Crystal; System; Theory; Remark; Result
Si on Hf's site near the interface of monoclinic HfO2(001) on amorphous SiO2; site 1.3 Å inside monoclinic HfO2, counted from interface 1, coordinated to 7 O; HSE06; one site in one model; "net spin moment (charge state -1) 1 μB; length of the Si atom's shortest bond, to O (charge state -1) 1.630 Å; intrinsic atomic orbital (IAO) charge of the Si atom (charge state -1) 1.31 e; largest Hirshfeld spin of one atom, on Si (charge state -1) 0.57 μB"
Si-site vacancy in the interface region of SiO2 on a 4H-SiC(11-20) substrate; 4H-SiC region, 6.8 Å from interface no. 1, 4 C in the site's first coordination shell; HSE06; "one site in one model; the defect moves or rebonds away from this site"; "net spin moment (charge state +2) 0.00 μB; shortest distance across the vacancy, C-C (charge state +2) 1.51 Å"